Simulation summary

tetragonal AgCuCdSiSe4 [I-4]
functional: PBEsol
GH: 19.82 GPa
VRH Young's modulus: 53.89 GPa
elastic stiffness constant C11: 82.97 GPa
elastic stiffness constant C12: 57.53 GPa
elastic stiffness constant C13: 55.04 GPa